We ran GGA-PBEsol on a Pt atom occupying an Ir lattice site in IrNi$_2$ (space group I4/mmm) (11.1% Pt) and found that its mean density of states in a window of roughly ±0.4 eV centred on E$_F$ is 1.715 states/eV per atom.
We ran HSE12 on a Ga atom occupying an Al lattice site in Ti$_2$MoAlC$_2$ (space group P6$_3$mc) (1 in 8) and found that its mean density of states in a window of roughly ±0.4 eV centred on E$_F$ is 0.232 states/eV per atom.
When a neutral Ni vacancy in La$_2$FeNiGe$_4$ (space group Amm2) (32-atom cell) is calculated with GGA-PBEsol (remark: doubtful), the mean density of states in a window of roughly ±0.4 eV centred on E$_F$ is 0.726 states/eV per atom, the spin polarisation in the vicinity of the Fermi level is -1.74 %, the total spin magnetic moment of the cell is 0.338 μ_B and the highest spin magnetic moment among all atomic sites is 1.076 μ_B.
We ran rev-vdW-DF2 on a neutral Ti-on-Pd antisite defect (site 3 of 5) in TiPd$_{14}$Sn (space group P4/mmm) (32-atom cell) and found that its mean density of states in a window of roughly ±0.4 eV centred on E$_F$ is 0.888 states/eV per atom.
We ran HSE06 on a Sn atom occupying an In lattice site (next to 1 As and 5 Sb) in In$_7$As$_3$Sb$_4$ (space group C2/m) (1 in 21) and found that its mean density of states in a window of roughly ±0.4 eV centred on E$_F$ is 0.413 states/eV per atom.
When Zr$_5$Pt$_3$ (space group P6$_3$/mcm) is calculated with HISS, the mean density of states in a window of roughly ±0.4 eV centred on E$_F$ is 0.557 states/eV per atom.
When La$_2$Ir$_5$B$_4$ (space group Fmmm) is calculated with optB88-vdW, the mean density of states in a window of roughly ±0.4 eV centred on E$_F$ is 0.283 states/eV per atom.
When Sc$_2$IrAl (space group Fm-3m) is calculated with GGA-PBEsol, the mean density of states in a window of roughly ±0.4 eV centred on E$_F$ is 0.419 states/eV per atom.
We ran optPBE-vdW on RuPd3Si3Ge (space group Pm) and found that its mean density of states in a window of roughly ±0.4 eV centred on E$_F$ is 0.311 states/eV per atom and its mixing energy relative to RuPd$_3$Ge$_4$ and RuPd$_3$Si$_4$ in the Pm structure is 13.53 meV atom⁻¹.
We ran GFN1-xTB (tight binding) on a F atom occupying an O lattice site (site 1 of 3) in γ-trititanium pentoxide (1 in 20) (remark: doubtful: the average over energy may be far from the value at the Fermi level itself, and can even change the other way) and found that its mean density of states in a window of roughly ±0.4 eV centred on E$_F$ is 1.413 states/eV per atom.
When Sc2Nb2Fe2SiGe3 (space group Cm) is calculated with HISS+SOC, the mean density of states in a window of roughly ±0.4 eV centred on E$_F$ is 0.397 states/eV per atom.
We ran HSE06 on a neutral As vacancy (site 2 of 4) in MgPd$_4$As$_2$ (space group P1) (28-atom cell) and found that its mean density of states in a window of roughly ±0.4 eV centred on E$_F$ is 0.297 states/eV per atom.
We ran optB88-vdW on a Pd atom occupying a Cu lattice site (site 1 of 4) in PtAg$_3$Cu$_4$ (space group Pmm2) (6.25% Pd) and found that its mean density of states in a window of roughly ±0.4 eV centred on E$_F$ is 0.287 states/eV per atom.
We ran MS-PBEl on FeRhS$_4$ (space group P2$_1$/c) and found that its mean density of states in a window of roughly ±0.4 eV centred on E$_F$ is 0.638 states/eV per atom.
We ran r²SCAN-L on a neutral Nb-on-Sc antisite in Sc3NbO (space group Pm-3m) (40-atom cell) and found that its mean density of states in a window of roughly ±0.4 eV centred on E$_F$ is 1.026 states/eV per atom.
We ran GGA-PBEsol on a neutral Ge vacancy (site 11 of 13) in ordered Sn$_{0.125}$Ge$_{0.8125}$Si$_{0.0625}$ (space group Cm) (32-atom cell) (remark: doubtful: it relaxed to a cell whose proportions differ from the given one's by over 8%) and found that its mean density of states in a window of roughly ±0.4 eV centred on E$_F$ is 0.206 states/eV per atom.
When a Pd atom occupying a Sn lattice site in Au$_2$AgIn$_2$Sn (space group P-4m2) (1 in 4) is calculated with r²SCAN+D3(BJ)-ATM, the mean density of states in a window of roughly ±0.4 eV centred on E$_F$ is 0.356 states/eV per atom.
We ran MS-B86bl on HfSb2 (space group P4/nmm) and found that its mean density of states in a window of roughly ±0.4 eV centred on E$_F$ is 0.339 states/eV per atom.
When MnFe$_4$PdNi$_4$ (space group P4mm) is calculated with optB88-vdW, the mean density of states in a window of roughly ±0.4 eV centred on E$_F$ is 0.940 states/eV per atom, the spin polarisation in the vicinity of the Fermi level is -24.66 % and the highest spin magnetic moment among all atomic sites is 2.908 μ_B.
When a neutral Zn-on-Ga antisite in BaZnGa (space group P63/mmc) (24-atom cell) is calculated with GGA-PBEsol, the mean density of states in a window of roughly ±0.4 eV centred on E$_F$ is 0.843 states/eV per atom.
We ran LDA on a neutral Hf vacancy (site 2 of 2) in Hf3TaSe8 (space group P-3m1) (36-atom cell) and found that its mean density of states in a window of roughly ±0.4 eV centred on E$_F$ is 0.462 states/eV per atom.
We ran BEEF-vdW on a neutral Fe vacancy (site 1 of 5) in magnetoplumbite-type strontium hexaferrite (64-atom cell) (remark: doubtful) and found that its mean density of states in a window of roughly ±0.4 eV centred on E$_F$ is 0.751 states/eV per atom, its spin polarisation in the vicinity of the Fermi level is -55.07 %, its total spin magnetic moment of the cell is 49.62 μ_B and its highest spin magnetic moment among all atomic sites is 3.594 μ_B.
When V$_2$RhPt (space group Cmmm) is calculated with LDA, the mean density of states in a window of roughly ±0.4 eV centred on E$_F$ is 0.919 states/eV per atom.
When Y$_3$Zn$_2$Ga (space group P4/mmm) is calculated with LDA, the mean density of states in a window of roughly ±0.4 eV centred on E$_F$ is 0.806 states/eV per atom.
When an Ag atom occupying an Au lattice site (10-fold site) in MgAu$_5$As (space group P4/mmm) (1 in 20) is calculated with r²SCAN+rVV10, the mean density of states in a window of roughly ±0.4 eV centred on E$_F$ is 0.342 states/eV per atom.
When Rh substituting for Cu in Au3Cu (space group Pm-3m) (1 in 8) is calculated with GGA-PBEsol, the mean density of states in a window of roughly ±0.4 eV centred on E$_F$ is 0.354 states/eV per atom.
When a neutral N vacancy (site 2 of 2) in Ti$_8$CN$_4$ (space group R-3m) (26-atom cell) is calculated with rMS-RPBEl, the mean density of states in a window of roughly ±0.4 eV centred on E$_F$ is 0.593 states/eV per atom.
We ran LDA on a Cl atom occupying a S lattice site (site 1 of 4) in SnMoS$_2$Se$_2$ (space group P1) (1 in 12) and found that its mean density of states in a window of roughly ±0.4 eV centred on E$_F$ is 0.363 states/eV per atom.
We ran HSE06 on a neutral Zn vacancy (next to 2 Ni and 8 Zn) in HfNiZn11 (space group P-1) (26-atom cell) and found that its mean density of states in a window of roughly ±0.4 eV centred on E$_F$ is 0.284 states/eV per atom.
We ran OFR2 on an In atom occupying a Sn lattice site in HfTaSn$_2$S$_8$ (space group C2/m) (1 in 4) and found that its mean density of states in a window of roughly ±0.4 eV centred on E$_F$ is 0.348 states/eV per atom.
When a Ta atom occupying a Sr lattice site in SrYZn$_2$Ga$_2$ (space group C2/m) (1 in 4) is calculated with WC, the mean density of states in a window of roughly ±0.4 eV centred on E$_F$ is 0.370 states/eV per atom.
We ran GGA-PBEsol on Nb$_3$Pd$_2$ (space group I4/mmm) and found that its mean density of states in a window of roughly ±0.4 eV centred on E$_F$ is 0.736 states/eV per atom.